First-principles data

An S atom (in OS; bonded to O, and to Si and Ni of the surface) of reacted SOCl2 (split into OS (on Ni and Si) and 2 × Cl (on Si)) on clean (010)-oriented NiSi surface (Pnma convention, b shorter than a and c) (adsorption density 0.89 nm⁻²) was studied in PBEsol ΔSCF on r2SCAN+rVV10 geometries (remark: not checked against measurements; the thin slab distorts; the surface is metastable, as it has a lower form; other products may be lower), where its core-level S 2p3/2 binding-energy shift (relative to S bonded to O and 2 Cl in gaseous SOCl2, after adding the adsorbate-free surface's work function) equals -6.58 eV.
Within PBEsol ΔSCF on r2SCAN+rVV10 geometries, an S atom (bonded to H and C, and to 2 Mo of the surface) of intact adsorbed EtSH on Mo(110)-(2×1)-O (θ = 1/2, 3-fold hollow sites) (adsorption density 0.89 nm⁻²) (remark: not checked against measurements; at best metastable, as a reacted form is lower) is found to have a core-level S 2p3/2 binding-energy shift (relative to S bonded to H and C in gaseous EtSH, after adding the adsorbate-free surface's work function) of -0.18 eV.